Computed values

At the DFT (r2SCAN) level, a C–H defect pair (C(B)–H(i)) in c-BN (charge 0, C3v symmetry, atom: the defect's C, with 1 H and 3 N as neighbours) shows an Einstein wavenumber ν̃_E in the stiffest direction with the remaining atoms held fixed of 1146 cm⁻¹, a single-atom vibrational frequency along the axis of intermediate stiffness with all other atoms frozen of 977 cm⁻¹ and an Einstein wavenumber along the softest principal axis (all other atoms fixed) of 968 cm⁻¹.

At the HSE06 at r2SCAN's lattice level, a S atom occupying an O lattice site (S(O)) in ordered Hf0.5Zr0.5O2 in Pc, monoclinic (polar orthorhombic phase, Hf and Zr in alternate (001) planes, charge -1, at a 3-fold site of O, C1 symmetry, atom: the defect's S, with 2 Zr, 2 Hf and 5 O as neighbours) shows an Einstein wavenumber ν̃_E in the stiffest direction with the remaining atoms held fixed of 493 cm⁻¹.

According to RPBE at r2SCAN's lattice, a P atom occupying an Al lattice site (P(Al)) in wurtzite AlN (charge +2, C3v symmetry, atom: the defect's P, with 4 N as neighbours) has an Einstein wavenumber ν̃_E in the stiffest direction with the remaining atoms held fixed of 583 cm⁻¹.

At the DFT (r2SCAN) level, a F–vacancy defect pair (F(C)–V(Si)) in 4H-SiC (4H polytype, charge 0, C1 but nearly Cs symmetry, atom: the defect's F, with 3 Si as neighbours) shows an Einstein wavenumber ν̃_E in the stiffest direction with the remaining atoms held fixed of 299 cm⁻¹, a single-atom vibrational frequency along the axis of intermediate stiffness with all other atoms frozen of 233 cm⁻¹ and an Einstein wavenumber along the softest principal axis (all other atoms fixed) of 229 cm⁻¹.

At the DFT (r2SCAN) level, a La–H defect pair (La(Hf)–H(i)) in ferroelectric orthorhombic HfO2 (charge -2, C1 symmetry, atom: the defect's H, with 2 Hf, 5 O and 1 La as neighbours) shows an Einstein wavenumber ν̃_E in the stiffest direction with the remaining atoms held fixed of 1470 cm⁻¹, a single-atom vibrational frequency along the axis of intermediate stiffness with all other atoms frozen of 1159 cm⁻¹ and an Einstein wavenumber along the softest principal axis (all other atoms fixed) of 1123 cm⁻¹.

According to DFT (r2SCAN), a Li–N defect pair (Li(Ga)–N(O)) in beta-Ga2O3 in C2/m, monoclinic (charge +3, at a 4-fold site of Ga and a 3-fold site of O, C1 symmetry, atom: the defect's Li, with 4 O, 1 N and 2 Ga as neighbours) has an Einstein wavenumber ν̃_E in the stiffest direction with the remaining atoms held fixed of 676 cm⁻¹, a single-atom vibrational frequency along the axis of intermediate stiffness with all other atoms frozen of 560 cm⁻¹ and an Einstein wavenumber along the softest principal axis (all other atoms fixed) of 348 cm⁻¹.

At the RPBE at r2SCAN's lattice level, N on C's site next to O on C's site in C in Fd-3m (charge 0, Cs symmetry, atom: the defect's N, with 3 C as neighbours) shows an Einstein wavenumber ν̃_E in the stiffest direction with the remaining atoms held fixed of 987 cm⁻¹.

According to RPBE at r2SCAN's lattice, F on N's site next to Fe on Ga's site in wurtzite GaN in P63mc (charge +2, Cs symmetry, atom: the defect's F, with 1 Fe and 3 Ga as neighbours) has an Einstein frequency along the stiffest axis (all other atoms fixed, 72-site supercell, single k-point) of 276 cm⁻¹.